G0W0 with spin-orbit coupling predicts that hexagonal InBO3 (P-62c) has a calculated VBM–CBM gap of 4.51 eV. When InBO3 (calcite type, R-3c) is measured, the band gap is 5.3 eV (powder).
r²SCAN+rVV10 gives a (11-20) slab of rhombohedral PtOsP8F24 (R3m) a surface energy σ of 0.07 J/m².
r2SCAN meta-GGA predicts that Sc6PtCd (F4132) has a compression modulus of 75 GPa.
HSE06 hybrid DFT gives orthorhombic RbTi2O4F (Pna2_1) a calculated VBM–CBM gap of 4.61 eV.